First-principles data

Bi<sub>2</sub>W<sub>3</sub>O<sub>12</sub> (space group Pca2<sub>1</sub>) | r2SCAN meta-GGA | net magnetic moment: 0.0 μB/atom
Na<sub>2</sub>PtTe<sub>3</sub> (space group C2/m) | r2SCAN+rVV10 | net magnetic moment: 0.0 μB/atom
Ca5Sn2 (space group Cccm) | r2SCAN meta-GGA | net magnetic moment: 0.0 μB/atom
RbZn<sub>2</sub>GaS<sub>4</sub> (space group C2/c) | r2SCAN meta-GGA | net magnetic moment: 0.0 μB/atom
Ni<sub>4</sub>Ga<sub>3</sub>Ge (space group Im-3m) | r2SCAN meta-GGA | net magnetic moment: 0.0 μB/atom
TaNbC (space group Pca21) | r2SCAN meta-GGA | net magnetic moment: 0.0 μB/atom
rock-salt LaP (space group Fm-3m) | HSE06 hybrid DFT | net magnetic moment: 0.0 μB/atom
HgTlIn2P4 (space group I-42m) | r2SCAN+rVV10 | net magnetic moment: 0.0 μB/atom
Ti<sub>5</sub>OsSi<sub>12</sub>O<sub>36</sub> (space group C2) | r2SCANh (remark: the magnetic order is undecided) | net magnetic moment: 0.0 μB/atom
Hf7Nb2N9 (space group Fm-3m) | DFT (PBEsol) | net magnetic moment: 0.0 μB/atom
Ge (space group P-4m2) | r2SCAN+rVV10 | net magnetic moment: 0.0 μB/atom
Zr3O (space group Imma) | r2SCAN meta-GGA | net magnetic moment: 0.0 μB/atom
Er2Au (space group Pnma) | r2SCAN meta-GGA (remark: 4f moments left out) | net magnetic moment: 0.0 μB/atom
Y<sub>2</sub>Cu<sub>2</sub>O<sub>5</sub> (space group Pnma) | r2SCAN+U | net magnetic moment: 0.0 μB/atom
Y<sub>5</sub>Ni<sub>9</sub>Ga<sub>3</sub> (space group P3m1) | r2SCAN meta-GGA | net magnetic moment: 0.0 μB/atom
RhPt3Sb4 (space group P2/m) | r2SCAN meta-GGA | net magnetic moment: 0.0 μB/atom